Computed values

Crystal & Symmetry & Case & experimental value & Functional & Result \\
\hline
CrB-type zirconium monosilicide & - & - & ZrSi (FeB type, Pnma): formation enthalpy -37 kcal/mol (298 K) & DFT (PBEsol) & ΔEf -1.03 eV atom⁻¹ \\
trigonal C2 Ta3 W1 & P-3m1 & P-3m1 order with 25% unlike pairs & - & DFT (PBEsol) & mean atomic volume 13.3 Å³ per atom \\
K2Cr8O17 & C2/m & - & - & PBE+U & net magnetic moment μ 0.59 μ_B/atom \\
trigonal As6 Ga5 In1 & P3m1 & - & - & PET-OMAD-S (machine-learned potential) & mean atomic volume 23.6 Å³ per atom \\